Calculated properties

## reaction MoCl5(g) + 5/2 H2(g) → Mo(s) + 5 HCl(g)
r2SCAN+rVV10//rev-vdW-DF2 results
remark: this method missed its lab check, putting depositions too far uphill
electronic contribution to the reaction energy: 0.77 eV
thermodynamic driving force as ΔG of reaction at 200 °C, each gas at 1 bar: -0.23 eV
thermodynamic driving force as ΔG of reaction at 300 °C, each gas at 1 bar: -0.45 eV
thermodynamic driving force as ΔG of reaction at 400 °C, each gas at 1 bar: -0.65 eV

## reaction Rh(C2H4)2(acac)(g) + 23/2 O3(g) → Rh(s) + 2 C2H4(g) + 5 CO2(g) + 23/2 O2(g) + 7/2 H2O(g), acac: acetylacetonate
RPBE//rev-vdW-DF2 results
remark: this method missed its lab check, putting depositions too far uphill
electronic contribution to the reaction energy: -40.50 eV
thermodynamic driving force as ΔG of reaction at 200 °C, each gas at 1 bar: -47.06 eV
thermodynamic driving force as ΔG of reaction at 300 °C, each gas at 1 bar: -48.43 eV
thermodynamic driving force as ΔG of reaction at 400 °C, each gas at 1 bar: -49.78 eV

## reaction 2/3 Ru3(CO)12(g) + 6 SiH2I2(g) → Ru2Si3(s) + 3 SiI4(g) + 8 CO(g) + 6 H2(g)
r2SCAN+rVV10//rev-vdW-DF2 results
remark: this method missed its lab check, putting depositions too far uphill
electronic contribution to the reaction energy: 3.36 eV
thermodynamic driving force as ΔG of reaction at 200 °C, each gas at 1 bar: -3.28 eV
thermodynamic driving force as ΔG of reaction at 300 °C, each gas at 1 bar: -4.52 eV
thermodynamic driving force as ΔG of reaction at 400 °C, each gas at 1 bar: -5.76 eV

## reaction Ru(C2H5)Cp(CO)2(g) + 2 CH3CH2OH(g) → Ru(s) + 2 CH3CHO(g) + 7/2 C2H4(g) + 2 CO(g)
optB88-vdW//rev-vdW-DF2 results
remark: this method missed its lab check, putting depositions too far uphill
electronic contribution to the reaction energy: 4.10 eV
thermodynamic driving force as ΔG of reaction at 200 °C, each gas at 1 bar: 0.20 eV
thermodynamic driving force as ΔG of reaction at 300 °C, each gas at 1 bar: -0.51 eV
thermodynamic driving force as ΔG of reaction at 400 °C, each gas at 1 bar: -1.21 eV